First-principles data

Within transition-state theory on r2SCAN+rVV10, butanoic acid adsorbed on NH2/NH-terminated amorphous Si3N4 (4.3 NH2/nm², 4.3 NH/nm²) (1.16 nm² supercell, gas pressure 10 Pa) (remark: not checked against measurements; one patch of a glass that a learned potential made; the slab has a lower form) is found to have a log10 of the equilibrium fractional coverage by the intact molecule, ignoring reactions (250 °C) of -3.6. Within transition-state theory on optB88-vdW//r2SCAN+rVV10, bis(ethylcyclopentadienyl)ruthenium adsorbed on a full inhibitor layer of hexanethiol (bound by HexSH → C6H13S* + ½ H2; 5.6 per nm²) on bare TiN(100) surface (1.78 nm² supercell, gas pressure 10 Pa) (remark: not checked against measurements; its electronic state is in doubt; with estimated vibrations) is found to have a log10 of the equilibrium fractional coverage by the intact molecule, ignoring reactions (250 °C) of -8.8. Dicarbonyl(methylcyclopentadienyl)(nitrosyl)molybdenum adsorbed on silicon (100) surface, 2×1 dimer reconstruction, with one hydrogen atom on each dimer atom (1.18 nm² supercell, gas pressure 10 Pa) was studied in transition-state theory on rev-vdW-DF2//r2SCAN+rVV10 (remark: not checked against measurements), where its log10 of the equilibrium fractional coverage by the intact molecule, ignoring reactions (250 °C) equals -9.5. Within transition-state theory on rev-vdW-DF2//r2SCAN+rVV10, tricarbonyl(trimethylenemethane)ruthenium adsorbed on a full inhibitor layer of pyridine (bound by pyridine → C5H4N* + ½ H2; 4.6 per nm²) on clean (110) facet of Mo (1.54 nm² supercell, gas pressure 10 Pa) (remark: not checked against measurements; with estimated vibrations) is found to have a log10 of the equilibrium fractional coverage by the intact molecule, ignoring reactions (250 °C) of -10.4.